First-principles data

At the r2SCAN+U level, HgCuO₂ (I4₁/a) shows a largest atomic moment of 0.65 μB, a magnetisation of 0.00 T and a lead of parallel spins over the best other order of -18 meV per magnetic atom. At the r2SCAN+U level, CrZnCuLiO₄ (P2/m) (remark: the magnetic order is undecided) shows a largest atomic moment of 2.46 μB, a magnetisation of 0.31 T and a lead of parallel spins over the best other order of -29 meV per magnetic atom. At the DFT-r2SCAN level, Al₃MnCa₂ (P4₃32) shows a largest atomic moment of 3.90 μB, a magnetisation of 0.00 T, a size of the spin polarisation at Fermi level of 0.00 % and a lead of parallel spins over the best other order of -6 meV per magnetic atom. At the r2SCAN+U level, SnIn₆Fe₆CdO₂₁ (P6₃/m) shows a largest atomic moment of 3.88 μB, a magnetisation of 0.00 T and a lead of parallel spins over the best other order of -162 meV per magnetic atom.